DFT results

DFT (PBEsol) predicts that trigonal As2 Ba9 Bi1 O3 (P-3m1, trigonal) has an atomic volume of 29 Å³/atom.

DFT (PBEsol) predicts that tetragonal Ni1 O4 Ta1 (I41md, tetragonal) has a lattice constant a of 6.561 Å and a c lattice constant of 5.833 Å.

DFT (r2SCAN) predicts that tetragonal Ba1 O6 Sn2 Ti1 (P4mm, tetragonal) (remark: doubtful: the cell may not be fully relaxed) has an atomic volume of 13 Å³/atom.

DFT (LDA) gives the (11-20) surface of SrRhAs (P63/mmc) (8.3 Å film) a mean density of states in a window of roughly ±0.2 eV centred on E_F of 0.666 states/eV per atom.